Crystal  Case  Theory  Remark  Effective correlation energy U [eV]
N_O in low-density a-InGaZnO$_4$ (5.53 g/cm³)  at an O site originally bonded to Ga at 1.81 Å, Ga at 1.90 Å, In at 2.14 Å  HSE06  a learned potential made the glass; not checked against measurements, and a related check on crystals missed; a single hole may be bound too weakly; one site in one model  0.77
O interstitial in 2:3:1 (In:Ga:Zn) amorphous In-Ga-Zn oxide  at a site where it rests at charge 0 as a peroxide ion, with O bonded to Ga at 2.11 Å, In at 2.20 Å, In at 2.54 Å, and O bonded to Ga at 2.16 Å, In at 2.17 Å, In at 2.48 Å  HSE06 (relaxed in HSE06)  a learned potential made the glass; not checked against measurements, and a related check on crystals missed; one site in one model; includes a lasting rearrangement of the glass; a lower form of another sort isn't counted  -0.96